Q: What does DFT (r2SCAN) give for C diffusion along the [1-210] symmetric tilt boundary with a (10-11) boundary plane in hcp Ru (remark: this method missed its lab check)?
A: The energy of the substitutional C above the most stable state of C there is 1.40 eV and the energy of the interstitial C above the most stable state of C there is 0.00 eV.

Task: estimate the DFT (r2SCAN) result for carbon diffusion along the CSL heterointerface of Rh(111) and Ti(0001) (matched at 16:13 surface cells, rotated by 13.9°, Ti strained by 1.6% and 1.6%) (remark: this method missed its lab check; an idealized interface; metastable, as the host can rebuild around the defect).
Answer: energy of the substitutional C above the most stable state of C there 1.41 eV

Task: estimate the DFT (r2SCAN) result for grain boundary diffusion of C along the Σ5 (210)[001] symmetric tilt grain boundary in fcc Cu (remark: this method missed its lab check).
Answer: energy of the substitutional C above the most stable state of C there 0.34 eV and energy of the interstitial C above the most stable state of C there 0.00 eV

Q: What does r²SCAN+rVV10 give for C diffusion along the coincidence interface of Ru(0001) with two sheets of graphene (matched at 13:16 surface cells, rotated by 13.9°, graphene strained by -1% and -1%) (remark: the same calculation in r2SCAN missed its lab check; an idealized interface)?
A: The energy of the substitutional C above the most stable state of C there is 0.31 eV and the energy of the interstitial C above the most stable state of C there is 0.00 eV.